formula; method; remark; reaction energy (each species adsorbed separately) [eV]
CH2OH* → HCHO* + H* on Si-terminated HfSi(210) (b < c < a); RPBE//rev-vdW-DF2; not checked against measurements; -0.58